DFT results

LDA (VWN) run on monoclinic Nb2TaCo3 [Cm, monoclinic] finished: electronic DOS in a window of about ±0.4 eV centered on the Fermi energy = 1.031 states/eV per atom
DFT (r2SCAN) run on monoclinic ordered W0.375Mo0.625N [Cm, monoclinic], under biaxial strain of +2% in the (001) plane, other dimensions fixed finished: electronic DOS in a window of about ±0.4 eV centered on the Fermi energy = 0.340 states/eV per atom, ΔE vs. the undeformed cell = 17.52 meV per atom, average in-plane stress (tensile positive) = 13.35 GPa
DFT (r2SCAN) run on monoclinic ordered Ta0.5Nb0.5N [Cm, monoclinic], under biaxial strain of -3% in the (010) plane, other dimensions fixed finished: electronic DOS in a window of about ±0.4 eV centered on the Fermi energy = 0.439 states/eV per atom, ΔE vs. the undeformed cell = 40.49 meV per atom, average in-plane stress (tensile positive) = -17.26 GPa
DFT (r2SCAN) run on monoclinic NiAuIn2 [P2/m, monoclinic] finished: electronic DOS in a window of about ±0.4 eV centered on the Fermi energy = 0.357 states/eV per atom
RPBE run on trigonal AuCuSn2 [P-3m1, trigonal], +1% (0001) biaxial strain finished: electronic DOS in a window of about ±0.4 eV centered on the Fermi energy = 0.362 states/eV per atom, ΔE vs. the undeformed cell = 1.685 meV per atom, average in-plane stress (tensile positive) = 1.175 GPa
optB88-vdW run on monoclinic Re4S4SeTe3 [Pm, monoclinic] finished: electronic DOS in a window of about ±0.4 eV centered on the Fermi energy = 0.298 states/eV per atom
DFT-PBEsol run on CuAu-type NiPt, alternating spin-up and spin-down (110) planes (remark: doubtful) finished: electronic DOS in a window of about ±0.4 eV centered on the Fermi energy = 1.728 states/eV per atom
rVV10 run on trigonal WHf3Se5Te3 [P3m1, trigonal], at the lattice parameters of WMo3Se5Te3 finished: electronic DOS in a window of about ±0.4 eV centered on the Fermi energy = 0.455 states/eV per atom
DFT-PBE run on MnGa4 [Im-3m], +3% uniaxial strain along [111], other dimensions held (remark: doubtful) finished: electronic DOS in a window of about ±0.4 eV centered on the Fermi energy = 0.354 states/eV per atom
DFT-PBEsol run on monoclinic WS2 (tungsten(IV) sulfide) [P2_1/c, monoclinic], -1% uniaxial deformation along [001] finished: electronic DOS in a window of about ±0.4 eV centered on the Fermi energy = 0.251 states/eV per atom, ΔE vs. the undeformed cell = 0.925 meV per atom, axial stress under uniaxial loading (tensile positive) = -1.766 GPa
DFT-PBEsol run on Ba2LaCu3O7 [Pmmm] finished: electronic DOS in a window of about ±0.4 eV centered on the Fermi energy = 0.455 states/eV per atom
DFT-PBEsol run on monoclinic W2Ta2Ge3Si5 [Pm, monoclinic] finished: electronic DOS in a window of about ±0.4 eV centered on the Fermi energy = 0.256 states/eV per atom
rev-vdW-DF2 run on trigonal TiTa2Nb3N6 [P3m1, trigonal], -0.8% (0001) biaxial strain finished: electronic DOS in a window of about ±0.4 eV centered on the Fermi energy = 0.298 states/eV per atom
revPBE run on monoclinic ordered Ta0.25Nb0.75O2 [C2/m, monoclinic] finished: electronic DOS in a window of about ±0.4 eV centered on the Fermi energy = 0.469 states/eV per atom
DFT (LDA) run on rhombohedral Li2AgGe [R-3m, rhombohedral] finished: electronic DOS in a window of about ±0.4 eV centered on the Fermi energy = 0.192 states/eV per atom
SCAN run on trigonal Ga2B4N5As [P3m1, trigonal] finished: electronic DOS in a window of about ±0.4 eV centered on the Fermi energy = 0.175 states/eV per atom
DFT-PBEsol run on orthorhombic Ni2AuIn3 [Cccm, orthorhombic] finished: electronic DOS in a window of about ±0.4 eV centered on the Fermi energy = 0.448 states/eV per atom
DFT (LDA) run on monoclinic WTaS3Se [Pm, monoclinic] finished: electronic DOS in a window of about ±0.4 eV centered on the Fermi energy = 0.426 states/eV per atom
DFT-PBEsol run on W2AlN3 [C2/m], on the lattice of W2VN3 finished: electronic DOS in a window of about ±0.4 eV centered on the Fermi energy = 0.247 states/eV per atom
DFT-PBEsol run on Zr3AlC2 MAX phase finished: electronic DOS in a window of about ±0.4 eV centered on the Fermi energy = 0.307 states/eV per atom
rev-vdW-DF2 run on trigonal Ga3B3N4P2 [P3m1, trigonal], at a pressure of 1.5 GPa finished: electronic DOS in a window of about ±0.4 eV centered on the Fermi energy = 0.249 states/eV per atom
DFT-PBE run on RuCoNi2Si8 [P2/m], at 2.5 GPa finished: electronic DOS in a window of about ±0.4 eV centered on the Fermi energy = 0.285 states/eV per atom
DFT-PBE run on δ-MoN [P63mc] finished: electronic DOS in a window of about ±0.4 eV centered on the Fermi energy = 0.410 states/eV per atom
DFT (LDA) run on monoclinic MgSn6O7 [C2/m, monoclinic], at the lattice parameters of MgZn6O7 finished: electronic DOS in a window of about ±0.4 eV centered on the Fermi energy = 0.235 states/eV per atom